| formula | symmetry | case | functional | result |
|---|---|---|---|---|
| GaCuPdCa | R3m | - | PET-OMAD-S (machine-learned potential) | average volume per atom 19 Å^3/atom |
| ordered Sn<sub>0.5</sub>Ge<sub>3.5</sub>C | I-4m2 | (100) surface, 3.7-Å-thick slab | PBEsol | E<sub>surf</sub> 0.7 J m-2 |
| Zr<sub>3</sub>MgN | Pmmm | neutral vacant Zr site (site 2 of 2), 30-atom supercell, elemental reference states | PBEsol | formation energy 2.9 eV |
| Ti<sub>3</sub>Te<sub>4</sub> | C2/m | (110) surface, 10.7-Å-thick slab | r²SCAN | electronic density of states near the Fermi level (within about 0.2 eV) 0.703 states/eV per atom |
| Na<sub>3</sub>TeH | Pm-3m | - | rVV10 | longitudinal sound speed in the polycrystalline material 4.031 km/s; transverse wave speed c<sub>T</sub> in a polycrystalline solid 2.447 km/s; elastic Debye temperature θ<sub>D</sub> 290.3 K |
| HgAg<sub>2</sub>GeS<sub>3</sub>Se | Cm | - | r²SCAN | ΔH<sub>f</sub> -0.3 eV/atom |
| ordered Sb<sub>2</sub>S<sub>0.5</sub>Te<sub>2.5</sub> | - | neutral Sb-on-Te antisite (site 2 of 3) in a sheet, 40-atom simulation cell | MGGAC | calculated largest energy gap near the Fermi level 0.952 eV; calculated energy gap between occupied and unoccupied states 0.000 eV |
| UPTe | I4/mmm | (100) surface, 4.0 Å film | rVV10 | electronic density of states near the Fermi level (within about 0.2 eV) 1.202 states/eV per atom; spin polarization around the Fermi energy 87.38 %; largest on-site spin moment 2.031 Bohr magnetons |